Computed values

amorphous Ga-Zn-O with Ga:Zn = 1:5, O atom (neighbours Zn at 1.97 Å (which has 4 O), Zn at 2.03 Å (4 O), Zn at 2.03 Å (4 O), Zn at 2.12 Å (4 O); 2.58 Å from the defect) at interstitial H (charge -1; as H on metal; nearest metals Zn at 1.5 Å, Zn at 2.0 Å, Zn at 2.7 Å, Zn at 2.8 Å and Zn at 3.0 Å); HSE06 ΔSCF on r2SCAN geometries (remark: not checked against measurements; a learned potential made the glass; usually not the lowest form at this charge; without the cell's charged background, about 0.2 eV higher per unit of positive charge); EB(O 1s) − ⟨EB(O 1s, defect-free film)⟩ -0.62 eV
Ru(Me-amd)2(CO)2 adsorbed on Al/Ru-terminated RuAl(110), Me-amd: N,N'-dimethylacetamidinate; RPBE//rev-vdW-DF2 (remark: the same calculation in rev-vdW-DF2 missed its lab check; some starts fell apart, so it may be short-lived); chemisorption or physisorption energy (negative if bound) -0.65 eV; formation energy (reference states: Ru(s), CH4(g), NH3(g), H2O(g), H2(g)) 14.60 eV
amorphous multicomponent oxide with In, Ga and Zn cations in a mole ratio of 10:1:1, O atom (neighbours In at 2.12 Å (which has 5 O), In at 2.12 Å (4 O), In at 2.16 Å (5 O); 2.52 Å from the defect) at an O vacancy holding one H (charge +1; as H on metal; the missing O was bonded to 4 In; nearest metals In at 2.1 Å, In at 2.1 Å, In at 2.5 Å, In at 2.9 Å and Zn at 3.7 Å); HSE06 on r2SCAN geometries (remark: such values missed their lab check; a learned potential made the glass); ¹⁷O quadrupole coupling constant (C_Q) 5.54 MHz; EFG tensor asymmetry 0.45
amorphous In-Ga-O with In:Ga = 3:1, In atom (bonded to 6 O; 3.51 Å from the defect) at interstitial H (charge -1; as a hydroxyl; nearest metals In at 2.5 Å, In at 2.5 Å, In at 2.6 Å, In at 2.8 Å and In at 3.2 Å); DFT-r2SCAN (remark: not checked against measurements; a learned potential made the glass; metals trap two of the electrons, and in HSE06 such forms are almost never as stable as charge +1; includes a lasting rearrangement of the glass; without the cell's charged background, about 0.2 eV higher per unit of positive charge; with the core hole its sign may differ); initial-state indium 1s core-electron binding energy minus its mean value in the film without defects -0.41 eV; defect-induced initial-state shift in the In 1s binding energy of the same atom -0.34 eV
hydroxylated α-cristobalite SiO2(101) (single silanols, 4.9 OH/nm²), reaction O-WF5* + H2Se → O-WF4(SeH)* + HF (co-reactant's ligand exchange; following O-H* + WF6 → O-WF5* + HF; the grafted W is bonded to one O of the surface), calculated in a cell of 1.63 square nanometers; transition-state theory on HSE06-D3(BJ)//r2SCAN+rVV10 (remark: r2SCAN+rVV10 missed its lab check on barriers; a higher saddle may lie on the way); log10(k/s⁻¹) from the adsorbed state at 300 °C 0.9; log10(k/s⁻¹) from the adsorbed state at 400 °C 2.1
MoCo2B4 (Immm); RPBE (remark: not checked against measurements); squared Drude plasma frequency (ħω_p)² along a 13.4 eV²; square of the intraband plasma energy along the b axis 18.5 eV²; c-axis Drude plasma energy squared 10.2 eV²
H loss from SiH2I* to give SiHI* and H* on the Si-terminated (210) facet of HfSi (axis convention b < c < a); optB88-vdW//rev-vdW-DF2 (remark: the same calculation in rev-vdW-DF2 missed its lab check; the barrier may be far too high, as the path may not begin at the reactant's lowest pose); forward barrier Ea,fwd, referenced to the adsorbed reactant 0.52 eV
cubic Y2O3 (Ia-3), H–H complex (H_i–H_i), charge -1, spin 1/2, about C3 symmetry, nucleus: Y with 6 O at 2.29 Å and 1 H at 2.49 Å, 2.49 Å from the atom with the most spin; r2SCAN on HSE06 geometries (remark: this charge is never the stable one); integrated spin magnetization in the atom's Voronoi volume 0.001 electrons
amorphous InGaZnO4 with 6.9 OH per nm², N atom (bonded to 2 C and Ga, and to Ga of the surface) of intact adsorbed Ga(NMe2)3, coverage 0.86 per nm²; PBEsol ΔSCF on r2SCAN+rVV10 geometries (remark: its lab check passed, but had no case like this; one small patch, and a learned potential made the glass; the surface is metastable, as it has a lower form; a bond of the surface opens); N 1s BE (vs. E_vac of the adsorbate-free surface, one-point calibration to experiment) 404.23 eV
a single Zn adatom on monolayer 1T-PtSe2; r2SCAN+rVV10; nearest Se neighbor distance at the minimum-energy binding site 2.72 angstrom; adatom z coordinate at its ground-state site, with the clean surface's topmost atom at z = 0 1.71 angstrom; Bader charge in the ground-state adsorption site 0.35 e; magnitude of the adatom's Hirshfeld magnetic moment (spin only) at the lowest-energy site 0.00 Bohr magnetons
fluorinated m-HfO2(-111) slab with F coverage of 18.3 nm⁻², recoil ejection of O from the surface, outward normal impulse on the oxygen atom, bound to the surface via 4 hafnium neighbors and recessed 2.94 Å from the highest atom, recoil energy 18.95 eV, one trajectory in a 1.31 nm² cell at 0 K; r2SCAN molecular dynamics; ΔPE at 3.61 fs 1.59 eV; ΔPE at 7.53 fs 5.62 eV; ΔPE at 11.42 fs 9.23 eV; ΔPE at 17.45 fs 9.95 eV; ΔPE at 24.92 fs 10.55 eV; ΔPE at 35.44 fs 13.40 eV
monoclinic As2Se3 (P21/c), Ag atom occupying an As lattice site (Ag_As), 4e site, 3-fold Se coordination, ⟨d⟩ = 2.42 Å; r2SCAN+rVV10 with HSE06 band edges (remark: a further charge may be stable); most positive stable charge 2 e; lowest stable charge state -2 e
isolated neutral Hf–Hg diatomic system, lowest state found, E(AB) − E(A) − E(B); scalar-relativistic CCSD(T) (remark: not checked against measurements; lacks spin-orbit coupling, which matters here); V(r = 1.1 Å) 198.5 eV; V(r = 1.2 Å) 127.9 eV; V(r = 1.3 Å) 83.83 eV; V(r = 1.4 Å) 55.75 eV; V(r = 1.5 Å) 37.55 eV; V(r = 1.6 Å) 25.59 eV
substitutional Cl on the Si sublattice at the B20 CoSi(001)/Ta-terminated WC-type TaN(0001) coincidence interface, Γ = 1/1.54 atoms/nm², 8:21 interface supercell, twisted by 0°, TaN lattice strained -0.5% and -1.5%; DFT-PBEsol (remark: the same calculation in r2SCAN missed its lab check; an idealized interface, with no sites tried inside the TaN; the interface was relaxed in a higher electronic state; the conductor would break within itself first); Rice-Wang strengthening energy per solute atom (positive = strengthening, negative = embrittling), solute remaining on the TaN surface -3.08 eV
AlN (hexagonal, P63mc) with 6.25% C occupancy on the Al site (3.0×10²¹ cm⁻³), periodic charge-neutral dopants, lattice of the undoped crystal from r2SCAN, site point group m, no spin-orbit coupling; TASK on r2SCAN geometries (remark: not checked against measurements); calculated average position of the spin-minority impurity-derived gap band with respect to the valence band top 0.65 eV; calculated E_bottom(in-gap impurity band, minority spin) − E_VBM 0.33 eV; calculated E_top − E_VBM of the minority-spin in-gap impurity band 0.81 eV; percentage occupancy of the spin-down (minority) impurity band in the gap 100 %; percentage carbon character of the dopant-induced in-gap band in the minority spin channel 2 %; projection of the spin-down (minority) in-gap impurity band onto the atoms adjacent to C 70 %
a single Ag adatom at a close-packed step of Pt(100); r2SCAN+rVV10 (remark: this method missed its lab check on metal adatoms; the program warned about an electronic state); adsorption energy at the step foot, relative to the free atom (negative = bound) -3.650 eV
a regular Al-O bond near the interface of Al2O3 on As-terminated GaAs(001), 2.7 Å into the amorphous Al2O3 from interface 1, the upper As-terminated (001) face of GaAs against Al2O3, total charge 0, reaction: Al-O + H2 → Al-H + H-O; DFT-HSE06 (remark: one path at one site in one model; the bonds that change differ from those named; not checked against measurements); ETS − EIS 0.93 eV; backward barrier 0.75 eV; energy change of the reaction (products minus reactants) 0.18 eV
(-111)-oriented monoclinic ZrO2 after surface hydroxylation (4.5 × 10¹⁴ OH/cm² in bridging sites), surface Zr atom (bonded to 6 O, and to Cl of the adsorbate; 1.5 Å below the adsorbate-free surface's top heavy atom; one of 2 alike) beside reacted PCl3 (split into ClP (on O) and 2 × Cl (on Zr)), θ = 0.75 nm⁻²; r2SCAN ΔSCF on r2SCAN+rVV10 geometries (remark: its lab check passed, but had no case like this; its calibration, in a metal, may not carry over; other products may be lower; less sure for a transition metal in a compound); Zr 3d5/2 BE (vs. E_vac of the adsorbate-free surface, one-point calibration to experiment) 186.27 eV
gas-phase reaction WBr3F2 + HF → WBr2F3 + HBr; transition-state theory with Eckart tunneling on CCSD(T)//ωB97X-D3(BJ) (remark: the same calculation in ωB97M-V missed its lab check on rates; overstated, as the saddle lies below the reactants; strong spin-orbit coupling is left out; its basis overbinds saddles with such heavy atoms, so the barrier is probably too low); log10(k∞/cm³ molecule⁻¹ s⁻¹) at 100 °C -12.2; log10(k∞/cm³ molecule⁻¹ s⁻¹) at 200 °C -12.4; log10(k∞/cm³ molecule⁻¹ s⁻¹) at 300 °C -12.5; log10(k∞/cm³ molecule⁻¹ s⁻¹) at 400 °C -12.6
GaAl3P4 (P-43m), interstitial O (O_i), ordered alloy; DD-RSH-CAM; nearest-neighbour O–P distance, charge state 0 1.57 angstrom; nearest-neighbour O–Al distance, charge state -2 1.82 angstrom
CaF2 (Fm-3m), Na–Na complex (Na_Ca–Na_Ca), energetically preferred configuration in each charge state; DFT-r2SCAN (remark: the spin is unsure; not checked against measurements); defect relaxation volume for q = 0 3.6 Å3
dissociation of adsorbed N2O into adsorbed NO and N on Cl-precovered Ir(111) (7.8 Cl atoms per nm²), 1.03 nm² of surface per periodic cell; harmonic transition-state theory on optB88-vdW//rev-vdW-DF2 (remark: the same calculation in rev-vdW-DF2 missed its lab check on clean surfaces' barriers; the layer rearranges into a higher form than its reference, and a lower one may exist; the search may have missed a lower arrangement of the layer; an earlier saddle may be higher); log10(k_rev/s⁻¹) at 300 °C, per site at unit coverages 2.1
Si0.5Ge0.5(100)(2×1) with two H per dimer (one on each atom), etch step H2O2(g) → H2O (near the surface, with no covalent bond to it) + O (on a further Ge and a further Si), with the surface's Ge-Si parted (the first reaction of H2O2 near the Si-Ge dimer bond of (*GeH)(*Si)2SiH), near the site: one Ge that starts bonded to H at 1.54, Si at 2.40, Si at 2.46 and Ge at 2.44 Å, 1.22 nm² cell; HSE06-D3(BJ)//r2SCAN+rVV10 (remark: its k-points omit Γ, so the gap may be too wide; one random arrangement of the alloy); calculated thin-slab bandgap (before the etch step, surface states included) 2.07 eV; E_HOMO − E_vac of the slab before reaction -5.24 eV; position of the slab's lowest empty level prior to reaction, with the vacuum level set to zero -3.17 eV; calculated thin-slab band gap including surface states at the transition state 1.48 eV; calculated bandgap of the thin slab with surface states in the adsorbed-product configuration 2.07 eV
amorphous multicomponent oxide with In, Ga and Zn cations in a mole ratio of 1:3:6, metal atom (of those within 4 Å) whose 1s level changes most at interstitial H (charge +1); HSE06 on r2SCAN geometries (remark: such values missed their lab check; a learned potential made the glass; some sites include a lasting rearrangement of the glass); gallium-71 quadrupolar coupling magnitude C_Q averaged across 6 sites where the atom is gallium 17.5 MHz; smallest magnitude of the ⁷¹Ga quadrupole coupling constant C_Q over 6 sites where the metal is Ga 10.0 MHz; maximum absolute ⁷¹Ga quadrupolar coupling constant C_Q among 6 sites where that atom is Ga 30.8 MHz; 1σ spread of the ⁷¹Ga NQCC (C_Q, absolute value) across 6 Ga-occupied sites 7.6 MHz